crystal; space group; system; functional; remark; result
isokite (CaMgPO4F); -; -; LDA; doubtful: it includes the strain energy of another functional's geometry; formation enthalpy -3.35 eV atom⁻¹
ZrTaAlC; P-6m2; -; WC; -; mean density of states in a window of roughly ±0.2 eV centred on E_F 0.379 states/eV per atom
Cu4SnGeS6; Cm; -; HSE12; -; excess enthalpy over a mechanical mixture of Imm2 Cu2GeS3 and Imm2 Cu2SnS3 1.718 meV/atom
rubidium iodate (RbIO3); Pmn21, No. 31; -; LDA; doubtful: it includes the strain energy of another functional's geometry; formation enthalpy -1.17 eV atom⁻¹
TiIr2In; I4/mmm, No. 139; lattice parameters set to HfIr2In values; HSE06; -; "mean density of states in a window of roughly ±0.2 eV centred on E_F 0.233 states/eV per atom; mean Fermi speed 8.238 10⁵ m/s"
niobium metal (Nb); Cccm, No. 66; -; r²SCAN+SOC; -; mean density of states in a window of roughly ±0.2 eV centred on E_F 1.010 states/eV per atom
Cd4Zn2Se2Te3S; P1, No. 1; ε_biax = +2% in the (100) plane; r2SCAN; -; calculated band-gap energy 1.20 eV
Hf6CuAg5; Cmm2, No. 35; -; r²SCAN+rVV10; -; mean density of states in a window of roughly ±0.4 eV centred on E_F 0.481 states/eV per atom
La2Ni2I; P-6m2, No. 187; -; HSE06; -; calculated band-gap energy 0.00 eV
CsKCdO2; C2/m, No. 12; -; r2SCAN; -; mean atomic volume 21.9 A^3/atom
Sc2SeTe; R-3m; -; HSE06; -; "mean density of states in a window of roughly ±0.2 eV centred on E_F 0.419 states/eV per atom; mean Fermi speed 3.900 10⁵ m/s; polycrystalline shear modulus in the Voigt-Reuss-Hill approximation 32.65 GPa; Young's modulus (Voigt–Reuss–Hill average) 86.00 GPa; C11 118.0 GPa; C12 59.98 GPa"
FeNiCu2; P4mm; -; r2SCAN; -; "mean density of states in a window of roughly ±0.2 eV centred on E_F 0.526 states/eV per atom; mean Fermi speed 5.048 10⁵ m/s; electron spin polarization in an energy window around E_F -48.65 %; largest local magnetic moment (spin contribution) 2.977 μB"
LaAu2InO4; P-3m1; -; RPA@r²SCAN; -; formation enthalpy -1.60 eV atom⁻¹
Mg3Y3IrSi2; P-62m, No. 189; -; PBEsol; -; formation enthalpy -0.66 eV atom⁻¹
TaNS; C2/m, No. 12; -; PBEsol; doubtful: it relaxed to a cell whose proportions differ from the given one's by over 8%; formation enthalpy -0.83 eV atom⁻¹
ZrNbSe4; I-4m2, No. 119; under uniaxial strain of -1.5% in the [001] direction, other dimensions fixed; PET-OMAD-S (machine-learned potential); -; "E(ε) − E(0) 1.190 meV/atom; uniaxial stress σ (positive in tension) -1.166 GPa"
PtAu; R-3m; -; HSE06; -; mean density of states in a window of roughly ±0.4 eV centred on E_F 0.409 states/eV per atom
B2Al2P3Sb; R3m; -; HSE06; -; formation enthalpy -0.09 eV atom⁻¹
La2TeH4; R-3m; -; PBEsol; -; "length of lattice vector a 4.068 Å; lattice parameter c 23.45 Å; theoretical density 6.070 g cm⁻³; mean nearest-neighbour distance 2.492 Å"
B3P2Sb; Imm2, No. 44; +3.6% [100] uniaxial strain; PET-OMat-S (machine-learned potential); -; "E(ε) − E(0) 13.89 meV/atom; uniaxial stress σ (positive in tension) 8.820 GPa"
Sb4O7; P-1, No. 2; lattice parameters set to Bi4O7 values; HSE06; -; calculated direct band gap 3.632 eV
ZrSnPt3Se10; P3m1, No. 156; -; GFN1-xTB (tight binding); doubtful: it relaxed to a cell whose proportions differ from the given one's by over 8%; lowest zone-center optical phonon frequency (negative if imaginary) -111.4 cm-1
AlAu; P-6m2, No. 187; 1:1 superlattice; WC; -; mean atomic volume 17.0 A^3/atom
MnPd5; P-62m, No. 189; -; vdW-DF2; not the ground state; "mean density of states in a window of roughly ±0.2 eV centred on E_F 1.141 states/eV per atom; electron spin polarization in an energy window around E_F 9.85 %; largest local magnetic moment (spin contribution) 4.070 μB"